1. K4Sr3CdBi4 [I-42m]: r²SCAN bulk elastic modulus 15 GPa
2. Fe$_4$NiPt$_3$ [I4/mmm, #139]: EAM (force field) aggregate shear-wave velocity V$_S$ 1.838 km s⁻¹, Debye characteristic temperature from elastic data 267.6 K
3. Ga3N2As [P3m1], Si substituting for Ga (site 3 of 6), 1 in 18: HSE06 density of states within about 0.4 eV of the Fermi energy 0.106 states/eV per atom
4. 1T-PtSe2 [P-3m1], Zr substituting for Pt, 1 in 9: HSE06 density of states within about 0.4 eV of the Fermi energy 0.125 states/eV per atom
5. In$_2$Ga$_2$Se$_3$Te [Pm, #6], freestanding sheet, 3 ML: PET-OMAD-S+D3(BJ) (machine-learned potential) cleavage energy E$_{cl}$ 0.45 J m⁻²
6. Ni$_5$GeSi [P4/mmm, #123], neutral germanium vacancy (V$_{Ge}$), 28 atoms/cell: PBEsol density of states within about 0.4 eV of the Fermi energy 1.091 states/eV per atom
7. BaPdS$_2$ [Cmcm, #63]: HSE06 computed maximum gap around the Fermi energy 1.335 eV, computed electronic gap between occupied and empty levels 1.335 eV
8. Cr$_2$MoVN$_4$ [P$\bar{6}$m2, #187]: PBEsol volume per atom 8.5 Å3/atom
9. SmTlS$_2$ [R$\bar{3}$m, #166], (11$\bar{2}$0)-oriented surface, t$_{film}$ = 6.1 Å: PBEsol density of states within about 0.2 eV of the Fermi energy 2.329 states/eV per atom, spin polarisation near the Fermi level 91.12 %, max. atomic spin moment m$_s$ 5.436 μ_B
10. Nb2 S8 V1 W1 [Pmm2], neutral antisite vanadium on the niobium sublattice (site 2 of 2), 24-atom supercell, elemental reference states: PET-OMat-S (machine-learned potential) (remark: doubtful: it includes the strain energy of another functional's geometry) defect formation enthalpy ΔH$_f$ 0.39 eV
11. HfCrP [Pnma, #62], (001)-oriented surface, t$_{film}$ = 3.7 Å: vdW-DF-cx (remark: doubtful: it includes the strain energy of another functional's geometry) surface energy σ 2.70 J m⁻²
12. InBi3Te4 [I4/mmm], neutral Te vacancy (next to 4 Bi and 2 In), 40-atom cell: r²SCAN mean outward displacement of first-shell atoms from the defect site -0.745 Å, maximum change in position of a host atom 1.087 Å